| Compound | Space group | Case | Theory | Result |
|---|---|---|---|---|
| VS | Pnma | - | PBEsol+DMFT | largest paramagnetic-state d-shell local moment at long times 0.389 μB; largest equal-time local magnetic moment of any d shell 1.882 μB; mass enhancement factor 1.479 |
| Sr2CaRuO6 | I4/m | - | PBEsol+DMFT | largest paramagnetic-state d-shell local moment at long times 1.416 μB; largest equal-time local magnetic moment of any d shell 2.087 μB |
| ZrVS3Se | P3m1 | with the lattice vectors of ZrSnS3Se | PBEsol+DMFT | largest paramagnetic-state d-shell local moment at long times 1.195 μB; largest equal-time local magnetic moment of any d shell 2.018 μB; mass enhancement factor 2.175 |
| Hf2NbTiN4 | Pmm2 | - | PBEsol+DMFT | largest paramagnetic-state d-shell local moment at long times 0.109 μB; largest equal-time local magnetic moment of any d shell 1.608 μB; mass enhancement factor 1.127 |
| CaMgFe4O6 | C2/m | - | PBEsol+DMFT | largest paramagnetic-state d-shell local moment at long times 3.857 μB; largest equal-time local magnetic moment of any d shell 3.876 μB |
| ScTi2B6 | P6/mmm | - | PBEsol+DMFT | largest paramagnetic-state d-shell local moment at long times 0.039 μB; largest equal-time local magnetic moment of any d shell 1.544 μB; mass enhancement factor 1.064 |
| 1T-TiTe2 | P-3m1 | shear strain of +4.5% between the [1-100] and [0001] directions | PBEsol+DMFT | largest paramagnetic-state d-shell local moment at long times 0.113 μB; largest equal-time local magnetic moment of any d shell 1.546 μB; mass enhancement factor 1.151 |
| TiSi | P4/mmm | - | PBEsol+DMFT | largest paramagnetic-state d-shell local moment at long times 0.097 μB; largest equal-time local magnetic moment of any d shell 1.614 μB; mass enhancement factor 1.132 |